Calculated properties

When the Si-terminated fluorite CoSi2(111) / one sheet of graphene / Si-terminated fluorite CoSi2(111) junction (listed from the bottom up, matched at 3:7:3 surface cells, each crystal's close-packed rows turned from the last one's by 11° then 11°, the two leads aligned, taking the sheet's zigzag rows) is calculated with r²SCAN+rVV10 (remark: an idealized interface), the net Bader charge of the lower CoSi2 layer normalised by area is 0.0 e/nm², the net Bader charge per area of the graphene is -0.1 e/nm² and the net charge per unit area of the upper CoSi2 from Bader analysis is 0.0 e/nm².

When an In atom (neighbours O at 2.11, 2.13, 2.15, 2.22 and 2.27 Å; H at 1.82 Å; nearest metal Zn at 3.17 Å; 1.82 Å from the defect) at interstitial H (charge -1; as H on metal; nearest metals In at 1.8 Å, In at 2.1 Å, Zn at 2.2 Å, Zn at 2.8 Å and Ga at 3.0 Å) in a-InGaZnO (In:Ga:Zn = 4:1:1) is calculated with r²SCAN (remark: not checked against measurements; a learned potential made the glass; the structure isn't a minimum in HSE06; usually not the lowest form at this charge; without the cell's charged background, about 0.2 eV higher per unit of positive charge; with the core hole its sign may differ), the initial-state In 1s core-level shift (CLS) from the mean In binding energy in the defect-free film is -0.27 eV and the initial-state In 1s core-level shift (CLS) from the same atom's binding energy in the pristine structure is -0.19 eV.

We ran r²SCAN+rVV10 on H2S on the (001) face of fluorinated monoclinic HfO2 with 7.6 bridging F/nm² (coverage 0.95 per nm², intact) (remark: one of several forms of this termination; the surface is metastable, as it has a lower form) and found that its total Bader charge summed over the adsorbate atoms, net of nuclear charge is 0.10 e and its adsorption-induced vacuum level shift is -0.36 eV.

We ran PBE0-D3(BJ)/SMD//B3LYP-D4 with no outer waters and a literature proton hydration energy on the aqueous equilibrium [Ta(C6H6O7)(OH)3(H2O)] ⇌ [Ta(C6H5O7)(OH)3]⁻ + H2O + H⁺ (ligand, in any protonation state: citrate) (remark: the same calculation in ωB97M-V/SMD missed its lab check; the method's mean absolute error on like measurements is 4.1 log units) and found that its pKa (25 °C) is -1.1.

We ran DD-RSH-CAM on Ag_In in In1 P1 (remark: may be too deep) and found that its ZPL position for electron capture by a center of charge -1 is 0.66 eV, its lattice relaxation energy for electron capture by the -1 charge state is 0.14 eV, its average phonon energy for electron capture in charge state -1 is 26 meV, its Huang–Rhys factor S (lower bound, electron capture, q = -1) is 5.4, its classical energy barrier to non-radiative electron capture by the defect in charge state -1 is 0.49 eV and its emission peak energy for radiative electron capture in charge state -1 is 0.52 eV.

We ran HSE06 on the v_Zn-v_Zn associate in sphalerite (ZnS) (in its lowest form at each charge) (remark: the pair may not be bound; an unsure charge correction; not checked against measurements) and found that its pressure coefficient of the (-2/-3) transition level relative to the valence band maximum is -21 meV/GPa and its pressure coefficient of the (-2/-3) transition level relative to the conduction band, as depth below the CBM is 84 meV/GPa.

We ran LDA on wurtzite GaN with Ca on 25% of the cation sites and Ti on 25% of the cation sites (stress-free, one quasi-random Ga24Ca12Ti12N48 cell, single domain) (remark: the same calculation in r2SCAN+rVV10 missed its lab check) and found that its piezoelectric coefficient d33 is 17.4 pm/V, its piezoelectric coefficient d31 is -7.0 pm/V, its piezoelectric coefficient d15 is -4.6 pm/V and its thin-film piezoelectric coefficient d33,f along c, substrate-clamped is 8.71 pm/V.

When CH3C(CH)N(ads) on Cu(111) is calculated with rev-vdW-DF2 (remark: this method missed its lab check), the ΔEf (vs. CH4(g), NH3(g), H2(g)) is 4.48 eV.